DFT results

crystal; symmetry; functional; density of states within about 0.2 eV of the Fermi energy [states/eV per atom]
Ag3Pd2; R-3m, no. 166; HISS; 0.230